First-principles data

Compound  Symmetry  Method  ⟨dNN⟩ (Si site, 3-fold coordination) [Å]
Si₂Te₅  C2/m  r2SCAN meta-GGA  2.604